DFT results

## the gas-phase ligand exchange SiH2I2 + SiCl(CH3)3 → SiHClI2 + SiH(CH3)3
ωB97M-V//ωB97X-D3(BJ) results
remark: not checked against measurements
Δ_rH(298 K): 27.2 kJ/mol
ΔG of reaction at 100 °C and 1 bar: 25.3 kJ/mol
ΔG of reaction at 200 °C and 1 bar: 25.0 kJ/mol
ΔG of reaction at 300 °C and 1 bar: 24.7 kJ/mol
ΔG of reaction at 400 °C and 1 bar: 24.4 kJ/mol

## the gas-phase reaction Ru(dmpd)2 + C6H5OH → Ru(OC6H5)(dmpd) + Hdmpd, second reactant: a molecular model of a phenolic hydroxyl; surface modeled: an oxidised carbon mask, or a resist; Hdmpd: 2,4-dimethyl-1,3-pentadiene, dmpd: 2,4-dimethylpentadienyl
r2SCAN-D4//ωB97X-D3(BJ) results
remark: not checked against measurements
Δ_rH(298 K): 114.6 kJ/mol